First-principles data

r²SCAN run on S substituting for Al at the RuAl(110)/N-terminated TiN(111) coincidence interface, solute substitution for Al at a distance of 0.8 Å from the interface plane, one solute per 1.64 nm², 13:21 surface-cell coincidence, 11.3° rotation, strain on TiN 1.7% and -1.2% (remark: not checked against measurements; an idealized interface, with no sites tried inside the TiN) finished: segregation energy from a substitutional site in bulk RuAl (negative if bound) = -0.06 eV
LDA run on wurtzite AlN with substitutional Hf (4.17% of cations) and substitutional C (4.17% of anions), no applied stress, one SQS realization with cell contents Al46Hf2C2N46, uniformly poled (one domain) (remark: the same calculation in r2SCAN+rVV10 missed its lab check) finished: piezoelectric constant d33 = 8.4 pm/V, piezoelectric constant d31 = -3.2 pm/V, piezoelectric constant d15 = -2.8 pm/V, piezoelectric constant d33,f of a clamped film (along c) = 6.22 pm/V
PBE0-D3(BJ)//ωB97X-D3(BJ) run on gaseous P(SiH3)2, name: bis(silyl)phosphorus (remark: not checked against measurements) finished: vertical ionization energy = 9.19 eV, adiabatic ionization energy (the cation is rearranged) = 7.41 eV, vertical electron affinity = 1.99 eV, adiabatic electron affinity = 2.27 eV, anion vertical detachment energy = 2.48 eV
PBEsol ΔSCF on r2SCAN+rVV10 geometries run on amorphous InGaZnO4 with 6.9 OH per nm², surface O atom (bonded to Zn and Ga, and to B of the adsorbate; 0.5 Å below the adsorbate-free surface's top heavy atom) beside intact adsorbed BF3, coverage 0.86 per nm² (remark: its lab check passed, but had no case like this; one small patch, and a learned potential made the glass; the surface is metastable, as it has a lower form; partly dissociated, with a bond stretched by over 18%; a bond of the surface opens) finished: core-level O 1s binding energy (from the vacuum level of the adsorbate-free surface, calibrated to one measured line) = 536.16 eV, core-level O 1s binding-energy shift (relative to the substrate's own line) = 1.51 eV
r2SCAN+rVV10 run on single Fe atom on freestanding 1H-WS2 monolayer with two adjacent S column vacancies (four S atoms missing) (remark: this method missed its lab check) finished: binding energy (at its deepest site, against the free atom, positive if bound) = 4.08 eV, energy relative to the free atom (at the transition state for passing through) = -1.75 eV, energy relative to bulk Fe (at its deepest site) = 0.80 eV, energy relative to bulk Fe (at the transition state for passing through) = 3.13 eV, energy relative to an adatom on the pristine sheet (at its deepest site) = -2.43 eV, energy relative to an adatom on the pristine sheet (at the transition state for passing through) = -0.10 eV
r2SCAN+rVV10 run on free-standing (011) slab of monoclinic (P21/c) Hf0.5Zr0.5O2 with 8 cation layers, alternating Hf and Zr planes, 1 O per surface per 38 Å² cell replaced by 2 F each (remark: not checked against measurements) finished: surface stress along the cell's 5.11 Å edge (positive if tensile) = -1.58 N/m, surface stress perpendicular to the cell's 5.11 Å edge (positive if tensile) = 1.92 N/m, magnitude of the shear surface stress along the cell's 5.11 Å edge = 0.01 N/m
RPBE on r2SCAN geometries run on bare Ru(0001), one impact of a neutral 35 eV Ar atom, incident along the normal, aimed at a point 0.1 Å from the middle of the widest gap between the top atoms, on a line that passes 1.46 Å from Ru at the top and 1.58 Å from Ru at the top, slab at 0 K, at the moment of the greatest force on the projectile (remark: not checked against measurements; one trajectory, not a mean) finished: potential energy (relative to the slab at rest and the projectile far away) = 19.59 eV
r2SCAN-D4//ωB97X-D3(BJ) run on gas-phase dissociative ionization e⁻ + MgH(vinyl) → Mg(vinyl) + H⁺ + 2 e⁻ (remark: not checked against measurements) finished: thermochemical threshold energy at 0 K = 16.44 eV
harmonic transition-state theory on rev-vdW-DF2 run on the reaction CH3C(C)CH* → CH3CC* + CH* on Mo(110) (remark: this method missed its lab check on barriers) finished: log10 of the forward rate constant in s⁻¹ (200 °C) = 7.7, log10 of the forward rate constant in s⁻¹ (300 °C) = 8.6, log10 of the forward rate constant in s⁻¹ (400 °C) = 9.2, log10 of the backward rate constant in s⁻¹ (300 °C, per site at unit coverages) = 0.9
collision-limit rate theory on PW6B95-D3(BJ)//ωB97X-D3(BJ) run on the gas-phase ligand exchange Al(CH3CH(CH3)O)(CH3)2 + SiH3N(CH3)2 → Al(N(CH3)2)(CH3)2 + SiH3OCH(CH3)2 (remark: not checked against measurements; no saddle was found, and the real rate may be far lower) finished: log10 of an upper bound on the rate constant in cm³ molecule⁻¹ s⁻¹ (100 °C, high-pressure limit) = -11.1, log10 of an upper bound on the rate constant in cm³ molecule⁻¹ s⁻¹ (200 °C, high-pressure limit) = -10.8, log10 of an upper bound on the rate constant in cm³ molecule⁻¹ s⁻¹ (300 °C, high-pressure limit) = -10.7, log10 of an upper bound on the rate constant in cm³ molecule⁻¹ s⁻¹ (400 °C, high-pressure limit) = -10.5
harmonic transition-state theory on optB88-vdW//rev-vdW-DF2 run on the reaction HI* → H* + I* on Si-terminated TaSi2(10-12) (remark: the same calculation in rev-vdW-DF2 missed its lab check on barriers; the surface itself rearranges) finished: log10 of the backward rate constant in s⁻¹ (300 °C, per site at unit coverages) = -1.0
r2SCAN+rVV10 run on polar orthorhombic (Pca21) HfO2 with Al on 6.25% of the cation sites and compensating vacancies on 1.56% of the O sites, (111) film at +1% biaxial strain, one quasi-random Hf30Al2O63 cell (remark: not checked against measurements) finished: lattice constant a = 5.252 Å, lattice constant b = 5.010 Å, lattice constant c = 5.040 Å
scalar-relativistic PBE0 run on an isolated pair of neutral Sb and W atoms, lowest electronic state found, relative to the separate atoms (remark: not checked against measurements; lacks spin-orbit coupling, which matters here) finished: interaction energy (1.8 Å apart) = 7.933 eV, interaction energy (2 Å apart) = 1.050 eV, interaction energy (2.2 Å apart) = -1.702 eV, interaction energy (2.4 Å apart) = -2.518 eV
transition-state theory on rev-vdW-DF2//r2SCAN+rVV10 run on SiO2(101) surface in the α-cristobalite phase with a silanol number of 4.9 OH/nm² (single silanols), etch step (*O)2SiF2 + COF2(g) → (*O)SiF3 + *OCOF (COF2 breaking the Si-O back bond; once the site has reacted with 1 HF), computational cell spanning 1.63 nm² in the surface plane (remark: r2SCAN+rVV10 missed its lab check on barriers) finished: log10 of the rate of crossing the barrier in s⁻¹ (from the gas at 1 Torr, per free site, 25 °C) = -25.3, log10 of the rate of crossing the barrier in s⁻¹ (from the gas at 1 Torr, per free site, 250 °C) = -14.3, log10 of the rate of crossing the barrier in s⁻¹ (from the gas at 1 Torr, per free site, 600 °C) = -8.3, log10 of the rate constant of crossing the barrier in s⁻¹ (from the adsorbed state, 25 °C) = -19.4, log10 of the rate constant of crossing the barrier in s⁻¹ (from the adsorbed state, 250 °C) = -6.3, log10 of the rate constant of crossing the barrier in s⁻¹ (from the adsorbed state, 600 °C) = 0.8
ωB97M-V//ωB97X-D3(BJ) run on gaseous SiMe2(NiPr2), name: (diisopropylamido)dimethylsilicon finished: Si 3p share of the extra electron's orbital in the relaxed anion = 59 %, Si 3s share of the extra electron's orbital in the relaxed anion = 20 %, C 2p share of the extra electron's orbital in the relaxed anion = 7 %, H 1s share of the extra electron's orbital in the relaxed anion = 7 %, root-mean-square radius of the extra electron's orbital in the relaxed anion = 1.9 Å
PBEsol on HSE06 geometries run on diamond cubic Si [Fd-3m], Mg on Si's site, charge -1, spin 1/2, about C3v symmetry, nucleus: Si with 4 Si at 2.34 to 2.36 Å, 6.17 Å from the atom with the most spin, mean of 3 alike (remark: the isotropic part lacks core polarization) finished: isotropic ²⁹Si hyperfine coupling a = -4.02 MHz, axial ²⁹Si hyperfine coupling b (A∥ = a + 2b) = -2.71 MHz
optB86b-vdW run on heterostructure of monolayer MoS2 on polar monolayer CuInP2Se6, 2×2 on 1×1 unit cells, mismatch taken up by the polar layer, its dipole directed away from MoS2, which is on the side opposite the Cu atoms (remark: not checked against measurements) finished: computed band gap = 1.04 eV
PBE0-D3(BJ)/SMD//B3LYP-D4 run on aqueous reaction of OH⁻ and N(CH3)4⁺ with Si(OH)3-NHSiH3 (a model cluster for Si3N4) that breaks the Si–N bond, associative reaction path, 1 M etchant as a preformed complex, 3 added explicit waters (remark: this method missed its lab check; ωB97M-V's Si-N barriers are far below those from measured etch rates) finished: Gibbs energy barrier at 25 °C (largest rise from the reactants or any minimum reached first) = 62.2 kJ/mol, log10 of the Eyring rate per bond in s⁻¹ (25 °C, 1 mol/L of preassociated etchant) = 1.9
rev-vdW-DF2 run on adatom of nitrogen on the (100)-oriented copper surface, 1.7 N/nm², most stable site finished: vibrational frequency of N in the fixed host (lowest of three modes) = 245 cm⁻¹, vibrational frequency of N in the fixed host (middle of three modes) = 521 cm⁻¹, vibrational frequency of N in the fixed host (highest of three modes) = 523 cm⁻¹
rev-vdW-DF2 run on elementary step HCl(ads) + O(ads) → OH(ads) + Cl(ads) on Ir(111) (remark: this method missed its lab check) finished: activation barrier from the separately adsorbed reactants = 0.05 eV
PBEsol run on CaF2-type CoSi2, vacancy-mediated niobium diffusion on the cobalt sublattice, path: the lowest for long-range travel (remark: not checked against measurements) finished: migration barrier = 2.54 eV
r2SCAN with spin–orbit coupling + Boltzmann transport run on NiAs-type NiBi [P63/mmc, hexagonal] (remark: the same calculation in r2SCAN missed its lab check) finished: phonon-limited resistivity at 673 K (along a) = 28.7 μΩ cm, phonon-limited resistivity at 673 K (along c) = 38.1 μΩ cm, phonon-limited resistivity at 673 K (averaged over directions) = 31.2 μΩ cm
RPBE//rev-vdW-DF2 run on the reaction Ta(NH3)Br5* → Ta(HBr)(NH2)Br4* on N-terminated ε-TaN(10-11) (remark: the path may rise further; only an estimate, as no saddle converged; the top lies below the separated reactants or products) finished: activation barrier from the adsorbed reactant = 0.29 eV
PBEsol on rescaled r2SCAN geometries run on WC [P-6m2, hexagonal], unsupported nanowire of diameter 1.06 nm with its axis along [0001], made, 24-atom W12C12 repeat unit (remark: this method missed its lab check on elements' work functions) finished: work function = 5.13 eV
B3LYP-D4/C-PCM run on first transition state in the aqueous cleavage of the Si-N bond of Si(OSi(OH)3)(OH)2-NHSiH3 (a cluster model of nitride with silica on it) by acid hydrolysis with H3O⁺, 3 further explicit waters, etchant at 1 mol/L, associative path; at this point: Si-O forms finished: Si-N distance (bond to the leaving group) = 1.866 Å, magnitude of the imaginary frequency = 140 cm-1, Si-O distance (forming bond) = 2.339 Å, angle between the forming bond and the bond to the leaving group = 176 degrees
HSE06 run on wurtzite GaN [P63mc], Cu on Ga's site, charge 0, spin 1, about Cs symmetry, nucleus: N with 3 Ga at 1.95 to 1.96 Å and 1 Cu at 1.99 Å, 1.99 Å from the atom with the most spin, mean of 2 alike finished: principal ¹⁴N hyperfine value (smallest in size) = 8.44 MHz, principal ¹⁴N hyperfine value (middle in size) = 9.99 MHz, principal ¹⁴N hyperfine value (largest in size) = 32.4 MHz, core-polarization part of the isotropic ¹⁴N hyperfine coupling = -8.27 MHz
CCSD(T)//ωB97X-D3(BJ) run on electron-capture-induced dissociation of vapor-phase C(OH) into OH and C⁻ (remark: not checked against measurements) finished: thermochemical threshold energy at 0 K = 4.20 eV
scalar-relativistic LDA run on an isolated pair of neutral Ag and Lu atoms, lowest electronic state found, classical scattering by the repulsive part of the potential, by centre-of-mass energy (remark: not checked against measurements) finished: momentum-transfer cross section (at 100 eV) = 4.95 Å², momentum-transfer cross section (at 300 eV) = 3.26 Å², momentum-transfer cross section (at 1000 eV) = 1.93 Å², momentum-transfer cross section (at 3000 eV) = 1.09 Å²
ωB97M-V/SMD//B3LYP-D4 run on third intermediate in the aqueous cleavage of the Ti-O bond of Ti(OH)3-OTi(OH)3 (a cluster model of TiO2) by two HF, 3 further explicit waters, etchant at 1 mol/L, its parts already together, a path on which the metal first binds the new group; at this point: with the bond whole and a new group other than water on the metal finished: Ti-O Wiberg bond order (bond to the leaving group) = 1.07, intrinsic atomic orbital charge on the central Ti = 1.60 e, intrinsic atomic orbital charge on the leaving O = -0.74 e
ωB97X-D3(BJ) run on reactant complex of the gas-phase reaction Al(CH3CH(CH3)O)(CH3)2 + SiH(NH2)3 → AlH(CH3)2 + Si(NH2)3(OCH(CH3)2), singlet; second reactant: a molecular model of a hydride on nitride; surface modeled: silicon nitride finished: Si-O distance (bond that the reaction forms) = 2.83 Å, Si-O Mayer bond order (bond that the reaction forms) = 0.07
rev-vdW-DF2 run on reaction Si3H8* → SiH3SiH2* + SiH3* on Mo/Si-terminated tetragonal MoSi2(110) (remark: it probably has a faster way to split) finished: Si-Si distance in the transition state (breaking bond) = 3.35 Å, magnitude of the transition state's imaginary frequency (rigid slab) = 28 cm-1, net Bader charge on the adsorbate in the transition state = -0.59 e, zero-point correction to the forward barrier = 0.01 eV
r2SCAN-D4//ωB97X-D3(BJ) run on gas-phase dissociative ionization e⁻ + BMe(OMe) → BMe + OCH3⁺ (rearranged) + 2 e⁻ (remark: not checked against measurements) finished: thermochemical threshold energy at 0 K = 12.31 eV